DFT results

Compound; Space group; Case; Functional; Remark; Result
orthorhombic intermetallic HfZr5In6; Immm; (001) surface, d_slab = 13.2 Å; HSE06 hybrid DFT; -; average DOS within approximately ±0.2 eV of the Fermi level 0.582 states/eV per atom
fcc cobalt; -; (111) surface, d_slab = 10.0 Å; DFT-LDA; -; "average DOS within approximately ±0.2 eV of the Fermi level 1.195 states/eV per atom; spin polarization P close to the Fermi level -69.13 %; maximum site-projected spin moment 1.679 μ_B"
tetragonal NaFe2Sb2 (sodium iron antimonide); I4/mmm; (100) surface, d_slab = 6.9 Å; DFT (PBEsol); -; "average DOS within approximately ±0.2 eV of the Fermi level 0.763 states/eV per atom; spin polarization P close to the Fermi level -7.25 %; maximum site-projected spin moment 2.480 μ_B"
monoclinic intermetallic HfNb2Sn; P2_1/m; (100) surface, d_slab = 12.7 Å; r2SCAN meta-GGA; -; average DOS within approximately ±0.2 eV of the Fermi level 0.845 states/eV per atom
trigonal intermetallic Mg6PtAg2; P-3m1; -; MS-PBEl; -; average DOS within approximately ±0.2 eV of the Fermi level 0.290 states/eV per atom
CrMnIrSi (chromium manganese iridium silicide); -; thin film exposing the (110) face, ≈8 Å thick, Cr → Nb substitution at the outermost Cr sites; SOGGA; doubtful; "average DOS within approximately ±0.2 eV of the Fermi level 0.759 states/eV per atom; spin polarization P close to the Fermi level 7.12 %; maximum site-projected spin moment 2.821 μ_B"
tetragonal SrPdZnGe2 (strontium palladium zinc germanide); I-4m2; (100) surface, d_slab = 6.4 Å; DFT (PBEsol); doubtful; average DOS within approximately ±0.2 eV of the Fermi level 0.513 states/eV per atom
NiSe2; P-3m1; -; LDA (VWN); -; "average DOS within approximately ±0.2 eV of the Fermi level 0.482 states/eV per atom; mean carrier speed at the Fermi energy 5.002 10⁵ m/s"
tetragonal Ti4NO; I4_1md; (110) surface, d_slab = 12.3 Å; vdW-DF3-opt1; -; average DOS within approximately ±0.2 eV of the Fermi level 1.084 states/eV per atom
tetragonal Ni8Sb (nickel antimonide); I4/mmm; -; PBEsol+SOC; -; "average DOS within approximately ±0.2 eV of the Fermi level 1.439 states/eV per atom; maximum site-projected spin moment 0.285 μ_B; maximum magnitude of the site-projected orbital moment 0.022 μ_B"
Zr2O; -; (010) film, about 8 Å thick, with Ti for the outermost Zr; MS1; -; "average DOS within approximately ±0.2 eV of the Fermi level 0.426 states/eV per atom; spin polarization P close to the Fermi level 26.58 %; maximum site-projected spin moment 1.171 μ_B"
tetragonal intermetallic Sc3Ru2Ga; P4/mmm; (110) surface, d_slab = 9.1 Å; DFT (PBEsol); -; average DOS within approximately ±0.2 eV of the Fermi level 0.798 states/eV per atom
Ta2NiS4; P-3m1; sheet, 1 layer; PBEsol+SOC; -; "average DOS within approximately ±0.2 eV of the Fermi level 0.566 states/eV per atom; maximum site-projected spin moment 0.352 μ_B; maximum magnitude of the site-projected orbital moment 0.034 μ_B"
tetragonal intermetallic Ti4AgZn; P4/mmm; -; BEEF-vdW; -; average DOS within approximately ±0.2 eV of the Fermi level 0.783 states/eV per atom
rhombohedral TiMoC (titanium molybdenum carbide); R3m; (11-20) surface, d_slab = 4.5 Å; HSE06 hybrid DFT; -; average DOS within approximately ±0.2 eV of the Fermi level 0.677 states/eV per atom
tetragonal LaCo2As2 (lanthanum cobalt arsenide); I4/mmm; (101) surface, d_slab = 7.5 Å; optB86b-vdW; -; "average DOS within approximately ±0.2 eV of the Fermi level 0.743 states/eV per atom; maximum site-projected spin moment 0.000 μ_B"